DFT results

The (100) surface of Ti2FeNiSn2 (P-4m2) was studied in r2SCAN meta-GGA, where its surface energy equals 1.7 J/m².
triclinic La2TaNbO2N4(110) (P1) was studied in r2SCAN meta-GGA, where its surface energy equals 1.4 J/m².
The (-111) surface of PbBi6O12 (P-1) was studied in r2SCAN meta-GGA, where its surface energy equals 0.4 J/m².
tetragonal Ga4GeO4(121) (I-4) was studied in r2SCAN meta-GGA, where its surface energy equals 0.7 J/m².
monoclinic Na2InAlGe4(101) (Cc) was studied in r²SCAN+rVV10 (remark: may be polar), where its surface energy equals 0.8 J/m².
The (01-15) surface of TiW3 (R-3m) was studied in r2SCAN meta-GGA, where its surface energy equals 3.3 J/m².
tetragonal AlGeTaO6(110) (P4_2nm) was studied in r2SCAN meta-GGA, where its surface energy equals 1.1 J/m².
cubic ScPb3(221) (Pm-3m) was studied in r2SCAN meta-GGA, where its surface energy equals 0.3 J/m².
Within r2SCAN meta-GGA, the (100) surface of CsLiGa2S2Cl4 (P1) is found to have a surface energy of 0.1 J/m².
orthorhombic LaAsSe(101) (Pnma) was studied in r²SCAN+rVV10, where its surface energy equals 0.7 J/m².
Within r2SCAN meta-GGA, the (011) surface of cotunnite HfO2 (Pnma) is found to have a surface energy of 1.4 J/m².
The (100) surface of RbRu(CN)3 (Fm-3m) was studied in r²SCAN+rVV10, where its surface energy equals 0.8 J/m².
trigonal Na3VMn6Ga2As8(0001) (P-3m1) was studied in r2SCAN meta-GGA, where its surface energy equals 0.6 J/m².
cubic Ca2InPb(321) (Fm-3m) was studied in r2SCAN meta-GGA (remark: perhaps lowered by a distortion), where its surface energy equals 0.6 J/m².
Within r2SCAN meta-GGA, monoclinic YMg3Sb5Se6S6(001) (Cm) is found to have a surface energy of 0.1 J/m².
Within DFT (PBEsol), B8 magnesium telluride(10-11) is found to have a surface energy of 0.5 J/m².
Within r²SCAN+rVV10, tetragonal Ta2WSb(100) (P4_2/mmc) is found to have a surface energy of 2.6 J/m².
The (112) surface of ZnBeTe2 (P-4m2) was studied in r²SCAN+rVV10, where its surface energy equals 0.5 J/m².
rhombohedral Ag6Sn3Ge4Si3P12(10-10) (R3) was studied in r²SCAN+rVV10 (remark: may be polar), where its surface energy equals 1.1 J/m².
Cr23C6-type Fe23B6(110) (Fm-3m) was studied in r2SCAN meta-GGA, where its surface energy equals 2.6 J/m².
trigonal CuPd2Ir3O6(10-11) (P-3m1) was studied in r2SCAN meta-GGA, where its surface energy equals 1.2 J/m².
rhombohedral Hf2Al4C5(0001) (R-3m) was studied in r²SCAN+D4, where its surface energy equals 1.3 J/m².
The (100) surface of K4GeTe4 (P-43n) was studied in r²SCAN+rVV10, where its surface energy equals 0.3 J/m².
Within r2SCAN meta-GGA, tetragonal SnGe2Si(100) (I-42d) is found to have a surface energy of 1.0 J/m².